Task: estimate the DFT-HSE06 result for C8H10CoN4O6S2 (space group P-1, No. 2).
Answer: calculated energy gap 3.69 eV

Q: What does DFT-HSE06 give for CaCdCl6Li2 (space group R3, No. 146)?
A: The calculated energy gap is 5.73 eV.

Task: estimate the DFT-HSE06 result for C4H4N6O2 (space group P21/c).
Answer: calculated energy gap 2.74 eV

Task: estimate the DFT-HSE06 result for Cu2MgSi4O12 (space group P-1).
Answer: calculated energy gap 2.62 eV

Q: What does DFT-r2SCAN give for CuSiY (space group I41md, No. 109)?
A: The calculated energy gap is 0.00 eV.

Task: estimate the DFT-HSE06 result for K2SnCl6 (space group P21/c).
Answer: calculated energy gap 4.13 eV

Task: estimate the DFT-r2SCAN result for Ti2IrGa3 (space group P63/mmc).
Answer: calculated energy gap 0.00 eV

Task: estimate the DFT-HSE06 result for half-Heusler HfPtGe (space group F-43m).
Answer: calculated energy gap 1.50 eV

Q: What does DFT-HSE06 give for Ba3Fe10SnO20 (space group C2/m)?
A: The calculated energy gap is 3.79 eV.

Task: estimate the DFT-HSE06 result for monazite-type calcium selenate.
Answer: calculated energy gap 5.85 eV

Q: What does DFT-HSE06 give for Ba2SeTe (space group R3m, No. 160)?
A: The calculated energy gap is 2.68 eV.

Task: estimate the DFT-HSE06 result for RhPdCu (space group Pmmn).
Answer: calculated energy gap 0.00 eV

Q: What does DFT-HSE06 give for C4H12Cl4N2Pt (space group Cmce, No. 64)?
A: The calculated energy gap is 3.69 eV.

Task: estimate the GW (G0W0@r2SCAN) result for B12H12IRb3 (space group R-3m, No. 166).
Answer: calculated energy gap 7.38 eV

Q: What does DFT-HSE06 give for CK3MnO7P (space group P21/m, No. 11)?
A: The calculated energy gap is 5.11 eV.

Q: What does DFT-r2SCAN give for NNi3Ti3 (space group Fd-3m, No. 227)?
A: The calculated energy gap is 0.00 eV.

Task: estimate the DFT-HSE06 result for CuFeI2Cl2 (space group C2).
Answer: calculated energy gap 1.79 eV

Q: What does DFT-HSE06 give for C7H8AgN3O4 (space group P-1, No. 2)?
A: The calculated energy gap is 4.03 eV.

Q: What does r2SCAN+U give for Fe2O14P4Ra (space group P-1, No. 2)?
A: The calculated energy gap is 2.97 eV.

Task: estimate the DFT-HSE06 result for TlCuZrSe3 (space group Cmcm).
Answer: calculated energy gap 1.05 eV

Q: What does DFT-HSE06 give for Sr4ScRh2O9 (space group P321)?
A: The calculated energy gap is 1.66 eV.

Q: What does r2SCAN+U give for KUGeO5 (space group C2/c)?
A: The calculated energy gap is 2.49 eV.

Q: What does DFT-HSE06 give for C10H11CoNO8 (space group P21, No. 4)?
A: The calculated energy gap is 3.47 eV.

Task: estimate the DFT-HSE06 result for Ca4PbS5 (space group C2/m, No. 12).
Answer: calculated energy gap 3.27 eV

Task: estimate the DFT-HSE06 result for Bi2CoRuO8 (space group Cmmm).
Answer: calculated energy gap 0.76 eV

Task: estimate the GW (G0W0@r2SCAN) result for BiNbO6Ti (space group P1, No. 1).
Answer: calculated energy gap 4.11 eV

Task: estimate the DFT-HSE06 result for C14H14N4 (space group P-1).
Answer: calculated energy gap 4.31 eV

Q: What does DFT-HSE06 give for BaSrSn (space group F-43m)?
A: The calculated energy gap is 0.71 eV.

Task: estimate the DFT-HSE06 result for Eu2H2IBr (space group P4mm).
Answer: calculated energy gap 2.51 eV

Task: estimate the DFT-HSE06 result for C16H24Mn2N2O10 (space group P-1).
Answer: calculated energy gap 4.45 eV

Task: estimate the DFT-HSE06 result for Cu2Li2P2Sr (space group R-3m, No. 166).
Answer: calculated energy gap 0.00 eV

Q: What does DFT-HSE06 give for Ni4PdPt (space group Pmmm)?
A: The calculated energy gap is 0.00 eV.